Formula	System	Theory	Remark	Quadrupole coupling C_Q of ¹¹⁵In [MHz]	Field-gradient asymmetry η
glassy InGaZnO₄	In atom (bonded to 5 O; 3.23 Å from the defect) at an O vacancy (charge +2; the missing O was bonded to 1 In, 1 Ga and 1 Zn; nearest metals In at 2.2 Å, Ga at 2.4 Å, Zn at 2.7 Å, Zn at 2.8 Å and In at 3.2 Å)	DFT (r2SCAN)	such values missed their lab check, which had only other elements; a learned potential made the glass	-225	0.64